Calculated properties

MgPdF6 (P-31c) by r²SCAN => bulk modulus 50 GPa
CsNa4Cu3F12 (Im-3) by r²SCAN => bulk modulus 45 GPa
CuAgAl2 intermetallic (Cmcm) by r²SCAN => bulk modulus 105 GPa
Sc2CuAu3 (P4mm) by r²SCAN => bulk modulus 127 GPa
Hf3NiIr2ZnAl2 (Amm2) by r²SCAN => bulk modulus 171 GPa
ZrRu3Al2 intermetallic (P4/mmm) by r²SCAN => bulk modulus 206 GPa
Zr2Fe2Zn intermetallic (Immm) by r²SCAN => bulk modulus 117 GPa
CaLaCu2 intermetallic (Amm2) by r²SCAN => bulk modulus 44 GPa
zirconium niobium germanide Zr2NbGe (P4/mmm) by r²SCAN => bulk modulus 128 GPa
manganese platinum germanide Mn2PtGe (P4/mmm) by r²SCAN => bulk modulus 131 GPa
full-Heusler Ru2TiSi by r²SCAN => bulk modulus 266 GPa
titanium vanadium selenide Ti2VSe4 (C2/m) by r²SCAN => bulk modulus 67 GPa
Mg2TeS (P3m1) by r2SCAN+rVV10 => bulk modulus 46 GPa
CsNi(SCN)3 (P2_1/c) by r²SCAN => bulk modulus 16 GPa
FeTiAsO6 (P-31c) by r2SCAN+U => bulk modulus 201 GPa
ZnIrSbO6 (P42nm) by r²SCAN => bulk modulus 211 GPa
rubidium copper sulfide RbCu3S2 (C2/m) by r²SCAN => bulk modulus 49 GPa
ZnBeGe2N4 (I-4) by r²SCAN => bulk modulus 197 GPa
SrPt5Al2 intermetallic (Immm) by r²SCAN => bulk modulus 146 GPa
CoGa2GeO6 (C2/c) by r2SCAN+U => bulk modulus 187 GPa
zirconium germanide Zr3Ge (P4_2/n) by r²SCAN => bulk modulus 116 GPa
Ba2SrCu3F14 (C2/c) by r²SCAN => bulk modulus 67 GPa
zirconium titanium silicide ZrTiSi (I4/mmm) by r²SCAN => bulk modulus 134 GPa
barium indium molybdenum oxide Ba3In2MoO9 (Immm) by r²SCAN => bulk modulus 140 GPa